First-principles data

According to DFT-r2SCAN, the (213) surface of Rh2MnSb (I4/mmm) has an E_surf of 1.35 J/m^2.